Calculated properties

Crystal; System; Functional; Remark; C_Q(¹⁷O) [MHz]
amorphous InGaZnO4 of low density (5.24 g/cm³); "O atom (bonded to 1 In, 1 Ga and 1 Zn; 3.98 Å from the defect) at interstitial H (charge +1; as a hydroxyl; nearest metals In at 2.6 Å, In at 2.7 Å, Ga at 3.0 Å, Ga at 3.1 Å and Zn at 3.1 Å)"; HSE06 on r²SCAN geometries; "such values missed their lab check; a learned potential made the glass; the sign means little, as η is near 1"; -4.79